[DFT-PBE] hexagonal V3Ta2NbC6 [P-6] (remark: doubtful: it includes the strain energy of another functional's geometry): alloy formation enthalpy from the P-6 parent compounds VTaC2 and VNbC2 = 5.201 meV/atom
[DFT-PBE] trigonal PtZnSn2 [P-3m1], (10-10) face, slab thickness = 7.6 Å: ⟨d_NN⟩ = 2.666 Å, slab thickness between the outermost nuclei = 5.965 Å, minimum interatomic distance = 2.611 Å
[PBE+D3(BJ)] hexagonal HgO [P3121], neutral H interstitial, 24-atom cell, O-rich: defect formation energy = -0.3 eV
[PET-OMat-S (machine-learned potential)] hexagonal CuTiSn [P6_3mc], (10-10) face, slab thickness = 3.8 Å: surface energy σ = 1.4 J/m²
[DFT-PBE] alpha-MgPd3, Pd-site Cd (site 1 of 3), doped with 16.7% cadmium: DOS near E_F (about ±0.4 eV) = 0.338 states/eV per atom
[DFT (LDA)] rhombohedral ScFeCl6 [R3] (remark: without LO-TO splitting): highest phonon wavenumber at q = 0 (without LO–TO splitting) = 342 cm^-1
[DFT (LDA)] B1 HfC, neutral H in an interstitial position, supercell size: 32 atoms, chemical potential limit: Hf-rich (remark: doubtful: it includes the strain energy of another functional's geometry): defect formation energy = 0.4 eV
[DFT (r2SCAN)] trigonal Ta2ZnS4 [P-3m1], two-dimensional crystal, 1 layer thick: calculated direct band gap = 1.106 eV
[AM05] Cu [Fm-3m], (110) surface, 7.6 Å film: work function φ = 4.5 eV [experimental value: work function = 4.45 eV (fcc, (110) face)]
[DFT (r2SCAN)] tetragonal YInN2 [P4/mmm] (remark: doubtful): DOS near E_F (about ±0.2 eV) = 0.009 states/eV per atom
[HSE06@PBE] wurtzite AlN [P63mc], (10-10) surface, 10.9 Å film: calculated direct band gap = 3.949 eV [experimental value: bulk AlN (wurtzite, P63mc): band gap = 6.0 eV (300 K)]
[DFT-PBEsol] trigonal ordered Cd0.5Hg0.5Te [P3m1], (11-20) face, slab thickness = 9.2 Å: surface energy σ = 0.2 J/m²
[DFT (r2SCAN)] beta-NaS [P6_3/mmc], (11-20) face, slab thickness = 6.7 Å: electron affinity = 2.6 eV
[DFT (LDA)] hexagonal NiCu [P-6m2], Cu-site Co, doped with 5.56% cobalt (remark: doubtful): max. atomic spin moment m_s = 1.614 Bohr magnetons
[DFT-PBE] YAuSn, (10-10) film, about 8 Å thick, with Ga for the outermost Sn: work function φ = 4.4 eV
[PBE+D3(BJ)] rutile GeO2 [P42/mnm], (100) surface, 8.8 Å film: E_vac − E_VBM = 8.5 eV